Computed values

MgPbSe₂ (space group Pmmn) by r²SCAN → electronic dielectric constant 9.98
Ba7NiGe (space group P-6m2) by r²SCAN → total magnetic moment per atom 0.1 μB per atom